{"formula": "tetragonal ordered Ta₀.₅Nb₀.₅Ir", "sg": "P4/mmm", "xc": "r2SCAN", "G-modulus [GPa]": 112, "Young's modulus [GPa]": 297, "negative ratio of transverse to axial strain": 0.33, "volumetric mass density [g/cc]": 17.2, "bulk modulus B [GPa]": 283, "universal anisotropy index (5G_V/G_R + K_V/K_R − 6)": 0.78}
{"formula": "monoclinic GaCl", "sg": "C2/m", "xc": "r2SCAN+rVV10 shifted to the HSE06 gap", "refractive index in the long-wavelength limit": 2.57, "electronic dielectric constant": 6.63, "refractive index at a wavelength of 589 nm": 2.26, "birefringence in the long-wavelength limit": 1.436, "birefringence at 589 nm": 0.944, "E_onset (direct absorption, α = 1/μm) [eV]": 1.33}
{"formula": "tetragonal MoNi₆Cu", "sg": "P4/mmm", "xc": "r2SCAN", "average partial charge on molybdenum by Bader partitioning [e]": 0.81, "average partial charge on nickel by Bader partitioning [e]": -0.14, "average partial charge on copper by Bader partitioning [e]": 0.02}
{"formula": "orthorhombic CuCoSnS₄", "sg": "Imma", "xc": "r2SCAN", "bulk modulus B_0 [GPa]": 96}